- gas-phase reaction CF2C(OH)CHC(CF3)OH → CF2CCHC(CF3)O + H2O: CCSD(T)//PBE0-D3(BJ) (remark: not checked against measurements) reaction enthalpy at 298 K 113.3 kJ/mol
- monoclinic HfO2(010) between W(110) electrodes with 5.6 more O per nm², W atom (bonded to 1 H at 1.90 Å, 1 O at 2.30 Å and 7 W at 2.63 to 3.12 Å; bonded to the added H; in the electrode's outer plane) at interstitial H (1.3 Å outside the electrode's outer plane) in a stack: LAK ΔSCF on r2SCAN geometries (remark: atoms' shifts narrowly missed their lab check; one small model of the interface) core-level W 4f7/2 binding energy (from the Fermi level, calibrated to one measured line) 31.18 eV, core-level W 4f binding-energy shift (relative to the mean line inside the electrode without the defect) 0.02 eV
- amorphous In-Ga-Zn-O (In:Ga:Zn = 5:1:3), O atom (bonded to 3 In and 1 Zn; 3.45 Å from the defect) at interstitial H (charge -1; as a hydroxyl; nearest metals Ga at 2.3 Å, Zn at 2.4 Å, In at 2.7 Å, Zn at 2.8 Å and In at 2.9 Å): r2SCAN meta-GGA (remark: not checked against measurements; a learned potential made the glass; it may ionize in a larger cell; metals trap two of the electrons, and in HSE06 such forms are almost never as stable as charge +1; includes a lasting rearrangement of the glass; without the cell's charged background, about 0.2 eV higher per unit of positive charge; with the core hole its sign may differ) initial-state O 1s binding-energy shift (relative to its element's mean in the defect-free film) 0.14 eV, initial-state O 1s binding-energy shift (relative to the same atom without the defect) 0.23 eV
- abstraction reaction VOCl3 + CH3 → VOCl2 + CH3Cl in the gas phase: PW6B95-D3(BJ)//ωB97X-D3(BJ) (remark: the same calculation in ωB97M-V missed its lab check on activation energies) activation enthalpy at 298 K (from separated reactants, doublet path) 1.9 kJ/mol
- dinickel silicide (Ni2Si) [Pnma], Co2Si-type structure, axes b < a < c, in shear on (010) along [100], other stresses relaxed: r2SCAN meta-GGA (remark: this method missed its lab check) ideal shear strength (first peak of the true stress) 6.95 GPa, ratio of the ideal strength to the shear modulus 0.082
- aqueous-phase scission of the titanium–oxygen bond in Ti(OH)3-OTi(OH)3 (a molecular model for TiO2) by the OH⁻ ion, 6 further explicit waters, etchant at 1 mol/L, hydrolysis: LC-ωPBE-D3(BJ)/SMD//B3LYP-D4 (remark: this method missed its lab check; the metal has fewer neighbors than in many solids, so may react far more easily than its film; the metal may hold too few waters; ωB97M-V's barriers on metals are below measured ones; forms with a further bridge, which can be much lower, were left out) Gibbs energy barrier at 25 °C (largest rise from the reactants or any minimum reached first) 38.6 kJ/mol, log10 of the Eyring rate per bond in s⁻¹ (25 °C, 1 mol/L of etchant) 6.0
- zircon (ZrSiO4), vacancy–Y complex (V_O–Y_Zr), charge 0, spin 1/2, about Cs symmetry, nucleus: Si with 3 O at 1.61 to 1.62 Å, with the most spin: PBEsol on HSE06 geometries (remark: this charge is never the stable one; the isotropic part lacks core polarization) isotropic ²⁹Si hyperfine coupling a -502 MHz, axial ²⁹Si hyperfine coupling b (A∥ = a + 2b) -38.9 MHz
- the first transition state in the aqueous cleavage of the Si-N bond of Si(NH2)2(OH)-N(SiH3)2 (a cluster model of silicon nitride) by HO2⁻ (keeping its O-O bond), 3 further explicit waters, etchant at 1 mol/L, associative path; at this point: Si-O forms: B3LYP-D4/C-PCM Si-N distance (bond to the leaving group) 1.740 Å, magnitude of the imaginary frequency 106 cm-1, Si-O distance (forming bond) 2.638 Å, angle between the forming bond and the bond to the leaving group 87 degrees
- amorphous In-Ga oxide (In:Ga = 2:1), H atom (of a hydroxyl; nearest O at 0.986 and 2.37 Å; its O has In at 2.09 Å (which has 6 O), In at 2.32 Å (6 O), In at 2.39 Å (7 O)) at interstitial H (charge -1; as a hydroxyl; nearest metals In at 2.1 Å, In at 2.4 Å, In at 2.4 Å, In at 2.7 Å and In at 2.8 Å): HSE06 on r2SCAN geometries (remark: such values missed their lab check, which had only other elements; a learned potential made the glass; the structure isn't a minimum in HSE06; it may ionize in a larger cell; metals trap two of the electrons, and in HSE06 such forms are almost never as stable as charge +1) quadrupole coupling C_Q of ²H 0.239 MHz, field-gradient asymmetry η 0.08
- amorphous Ga-Zn oxide (Ga:Zn = 5:1), Ga atom (bonded to 4 O at 1.82 to 1.91 Å), defect-free, quenched sample 4: r2SCAN with semicore states (remark: such values missed their lab check; a learned potential made the glass) quadrupole coupling C_Q of ⁷¹Ga 17.2 MHz
- parallel-plate capacitor of wurtzite-type Al0.67Sc0.33N(0001) with both Pt(111) plates grounded, 8 cation planes thick, ordered alloy with zigzag chains of the rarer cation, fcc Pt strained to fit the film, abrupt single-domain model, with Ga in place of all the outermost cations at its top interface, polarized toward the top interface, planes counted from the interface that the polarization points away from: r2SCAN+rVV10 (remark: not checked against measurements) density of states at the Fermi level in cation plane 1 0.021 per eV per cation, density of states at the Fermi level in cation plane 2 0.0026 per eV per cation, density of states at the Fermi level in cation plane 3 0.00034 per eV per cation, density of states at the Fermi level in cation plane 4 9.7e-05 per eV per cation, density of states at the Fermi level in cation plane 5 0.00042 per eV per cation, density of states at the Fermi level in cation plane 6 0.00069 per eV per cation
- 4H-silicon carbide [P6_3mc], Ir interstitial, 4H polytype, charge -1, atom: C with 3 Si at 1.76 to 1.88 Å and 1 Ir at 2.08 Å, 2.1 Å from the defect: PBEsol ΔSCF on r2SCAN geometries (remark: such values missed their lab check) core-level C 1s binding-energy shift (relative to the same site in the perfect crystal) -1.12 eV, core-level C 1s binding-energy shift (relative to the mean over C's sites in the perfect crystal) -1.15 eV